Q: What does r2SCAN on HSE06 geometries give for Ge on Ga's site next to a vacancy of Ga in wurtzite GaN (P63mc) (charge -1, spin 1/2, about Cs symmetry, nucleus: Ga with 4 N at 1.92 to 1.97 Å, 1.92 Å from the atom with the most spin)?
A: The ⁶⁹Ga quadrupole coupling constant is 13.7 MHz and the atomic spin population (Voronoi partitioning) is -0.006 electrons.

Q: What does PBEsol on HSE06 geometries give for an osmium-on-gallium substitution (Os_{Ga}) in Ga1 In1 O4 Zn1 (P2/m) (Ga and Zn ordered in rows, charge +3, spin 1, about Cs symmetry, nucleus: Ga with 4 O at 1.83 to 1.93 Å, 3.28 Å from the atom with the most spin)?
A: The ⁶⁹Ga quadrupole coupling constant is 17.2 MHz and the atomic spin population (Voronoi partitioning) is 0.008 electrons.

Task: estimate the PBEsol on HSE06 geometries result for a carbon-on-oxygen substitution (C_{O}) in beta-Ga2O3 (C2/m) (charge +3, spin 1/2, on the O site with 3 Ga at a mean 1.91 Å, about C1 symmetry, nucleus: Ga with 4 O at 1.79 to 1.95 Å, 2.59 Å from the atom with the most spin) (remark: this charge is never the stable one).
Answer: ⁶⁹Ga quadrupole coupling constant 38.6 MHz and atomic spin population (Voronoi partitioning) 0.022 electrons